clean Rh(111), surface Rh atom (bonded to 9 Rh, and to Cl of the adsorbate; 0.1 Å above the adsorbate-free surface's top heavy atom) beside intact adsorbed HfCl4, adsorbed at a surface density of 1.01 × 10¹⁴ per cm²; RPBE ΔSCF on r²SCAN+rVV10 geometries (remark: its lab check passed, but had no case like this); Rh 3d5/2 binding energy (referenced to the Fermi level, calibrated to one measured line) 307.00 eV; Rh 3d5/2 CLS relative to the substrate component -0.22 eV